DFT results

compound	space group	method	remark	result	measured
LiRhAsO4F	P-1	r2SCAN meta-GGA	-	net magnetic moment 0.00 μB/atom	-
Pb4Pd3K2	R-3m	r2SCAN meta-GGA	-	net magnetic moment 0.00 μB/atom	-
Li2BeC2O6	C2	PBE0	-	calculated least direct gap 8.39 eV; density 2.28 g/cm³; energy above competing phases 45 meV/atom	-
K3PO4	Cmc21	GGA-PBE	-	density 2.49 g/cm³; energy above competing phases 28 meV/atom; cohesive energy 4.48 eV/atom	K3PO4 (phase not stated): density 2.564 g/cm³ (290 K, orthorhombic)
TiTh2ZnP2N8	C2	HSE06 hybrid DFT	-	calculated band gap 2.72 eV	-
PaO2H	Fm-3m	r2SCAN meta-GGA	-	net magnetic moment 0.00 μB/atom	-
WNi2Ir	Pmn21	r2SCAN meta-GGA	-	net magnetic moment 0.00 μB/atom	-
PdAg2O2	Cmmm	HSE06 hybrid DFT	-	net magnetic moment 0.00 μB/atom	-
CrFe3O6	Cm	r²SCAN+U	-	formation energy -1.82 eV/atom	-
DySI	Pmmn	HSE06 hybrid DFT	4f levels left out	calculated band gap 3.40 eV	-
Th3Pt3Sb4	I-43d	GGA-PBE	-	volume 24.6 Å³/atom	-
Pt2SrGe2	I4/mmm	r2SCAN meta-GGA	-	density 10.41 g/cm³; energy above competing phases 33 meV/atom; cohesive energy 5.01 eV/atom; states at Fermi level 0.47 per eV per atom	-